Mn₂PbF₆ in P-31m by SevenNet-l3i5 (machine-learned potential) → volume per atom 16 Å³/atom
Ta2AlC MAX phase in P63/mmc by PET-MAD-S 1.6 (machine-learned potential) → single-crystal elastic constant C44 130.4 GPa, νH 0.231, aggregate compressional wave velocity VP 5.011 km/s, polycrystalline transverse sound velocity 2.965 km/s, θD^el 403.1 K; vs experimental value: Poisson's ratio = 0.2 (211 MAX phase), longitudinal speed of sound = 5350 m/s (211 MAX phase), transverse speed of sound = 3.25 km/s (211 MAX phase), Debye temperature = 326 K (211 MAX phase, calorimetric)
MnCuO₂ in P-1, under biaxial strain of -1% in the (001) plane by SevenNet-0 (machine-learned potential) → total energy per atom referenced to zero strain 1.105 meV per atom, average in-plane stress (σxx + σyy)/2 (tensile > 0) -1.492 GPa
ordered Ga₀.₇₅Al₀.₂₅P₀.₂₅As₀.₇₅ in Pmm2, uniaxially strained by -3% along [100] by HSE06 → maximum first-shell bond length around gallium 2.459 Å, ⟨ε⊥⟩ 0.676 %
In₂Sc₆BN in P4/mmm by r2SCAN → single-crystal elastic constant C44 78.37 GPa, νH 0.174, aggregate compressional wave velocity VP 6.670 km/s, polycrystalline transverse sound velocity 4.190 km/s, θD^el 513.7 K
SnPb₃Se₂Te₂ in P4/mmm, uniaxially strained by +0.75% along [110] by GFN1-xTB (tight binding) → volume per atom 27 Å³/atom
Ti₂Zr₃Si₃ in Cmcm, under biaxial strain of -0.5% in the (100) plane by r2SCAN → lattice parameter a 3.816 Å, length of lattice vector b 11.24 Å, c-axis length 13.32 Å, mass density 5.276 g/cc, average distance from each atom to its closest neighbor 2.598 Å, shortest Zr–neighbor distance in the first coordination shell 2.792 Å
ordered RbPbP₀.₅As₀.₅ in P3m1 by PBEsol → compression modulus 24 GPa
WSi2 in Pnma, +1.6% biaxial strain in the (001) plane, other dimensions held by r2SCAN+rVV10 → near-Fermi-level density of states (DOS, window half-width ≈ 0.4 eV) 0.094 states/eV per atom
CS₂ (carbon bisulfide) in P4₂/mnm by HSE06+D3(BJ) → volume per atom 26 Å³/atom
LiFeO2 in I41/amd by PBEsol → lattice parameter a 3.988 Å, c-axis length 8.126 Å, mass density 4.870 g/cc, average distance from each atom to its closest neighbor 1.953 Å; vs experimental value: a = 4.049, c = 8.742 Å (tetragonal); LiFeO2 (cubic, Fm-3m): density = 4.368 g/cm³ (single crystal)
CoNb₃ in P4/mmm, cell parameters taken from Nb₃Ru by v2-sregTM → magnetic moment per atom 0.3 μB/atom
In₃NiAg₁₂ in P4/mmm by SOGGA → volume per atom 17 Å³/atom
ordered Mg₀.₆Hg₀.₄S₀.₆Te₀.₄ in I-4m2 by PBEsol → volume per atom 27 Å³/atom
Ta₃Ca₂O₈ in C2/m by PBEsol → near-Fermi-level density of states (DOS, window half-width ≈ 0.4 eV) 0.262 states/eV per atom
Na₃BrI₂ in Imm2 by PET-OMAD-S (machine-learned potential) → arithmetic mean of the Voigt and Reuss shear moduli 1.61 GPa, VRH Young's modulus 4.60 GPa, νH 0.434, aggregate compressional wave velocity VP 2.243 km/s, polycrystalline transverse sound velocity 0.766 km/s, θD^el 75.37 K
CoPbNaH₆ in F-43m by MACE-MPA-0 (machine-learned potential) → aggregate compressional wave velocity VP 3.293 km/s, polycrystalline transverse sound velocity 1.443 km/s, θD^el 220.6 K
ZnSc₂GdN in P4/mmm, at p = 10 GPa by TM → magnetic moment per atom 1.5 μB/atom
ordered Al₂Sn₀.₅Si₀.₅Se in I-4 by PET-OMat-S (machine-learned potential) → volume per atom 26 Å³/atom
Pb₃PtBa in I4mm by HSE06 → formation energy -0.6 eV/atom
In5N2As2Sb in Cm by PET-MAD-S 1.6 (machine-learned potential) → lowest q = 0 optical phonon frequency ν_opt (minus sign if imaginary) 41.84 1/cm
VTi₂ZrC₄ in C2/m, under biaxial strain of -1.2% in the (001) plane by LDA → volume per atom 10 Å³/atom
ZnPd₂PtSc₄ in R-3m by PBEsol → lowest q = 0 optical phonon frequency ν_opt (minus sign if imaginary) 59.67 1/cm
AlInZn₃Se₆ in R3, under biaxial strain of +1.5% in the (0001) plane by PBEsol → effective mass of electrons 0.13 m_0